## SiGe$_{5}$N$_{8}$ (space group I-4), +1.5% biaxial strain in the (001) plane
PET-MAD-S 1.6 (machine-learned potential) results
V/N: 11 A^3/atom

## Al$_{2}$SeS (space group R3m)
LDA results
V/N: 22 A^3/atom